First-principles data

We ran r²SCAN on a (001)-oriented surface of K2SrCu(NO2)6 (Fmmm) (N termination above 2 O, from the bulk band edges) and found that its VBM depth below vacuum is 5.18 eV.

We ran HSE on a sulfur-on-zinc antisite in ordered ZnSe0.5S0.5 (R3m) (crystallographic site 3a located at 0, 0, 0) (remark: further charges may be stable) and found that its double donor level (2+/+) above Ev is 0.17 eV, its double donor level (2+/+) below Ec is 2.44 eV, its donor level (+/0) above Ev is 0.52 eV, its donor level (+/0) below Ec is 2.09 eV, its transition level (0/2-) above Ev is 1.61 eV and its transition level (0/2-) below Ec is 1.00 eV.

When a phosphorus dopant on a sulfur site in cinnabar (HgS) (P3221) is calculated with r²SCAN+rVV10 with HSE06 band edges, the ZPL of the conduction-band-to-defect transition (initial charge state 0) is 1.36 eV, the relaxation energy E_rel (electron capture, initial charge 0) is 0.53 eV, the average vibrational quantum for electron capture by a centre of charge 0 is 15 meV, the lower bound on the Huang–Rhys factor S for electron capture in charge state 0 is 35.2, the classical electron capture barrier ΔEb (initial charge 0) is 0.34 eV and the emission peak energy for radiative electron capture in charge state 0 is 0.84 eV.

We ran r²SCAN+rVV10 with HSE06 band edges on a magnesium dopant on a copper site in CaYCuTeSe2 (Cmcm) and found that its donor level (+/0) above Ev is 1.42 eV and its donor level (+/0) below Ec is 0.05 eV.

We ran r²SCAN with HSE06 band edges on Sr on Zr's site in Sr2Zr7O16 (R-3) (site 18f at 0.0 0.37 0.89) (remark: further charges may be stable) and found that its PL FWHM (300 K, electron capture, initial charge -1) is 0.69 eV.

When the neutral magnesium vacancy in Sr-åkermanite (Sr2MgSi2O7) (P-421m) (Mg-rich regime) is calculated with r²SCAN, the formation energy is 10.27 eV.

When a molybdenum dopant on a gallium site in GaAs is calculated with DD-RSH-CAM, the PL band width W(300 K) for hole capture by the 0 state is 0.29 eV.

We ran r²SCAN+rVV10 with HSE06 band edges on a titanium dopant on a niobium site in Ag3NbS4 (P-43m) (under the most favorable growth conditions for the defect) (remark: further charges may be stable) and found that its formation energy E_f of the defect with charge 0 for a Fermi level at the top of the valence band is 0.97 eV and its formation energy E_f of the defect with charge -1 for a Fermi level at the top of the valence band is 1.34 eV.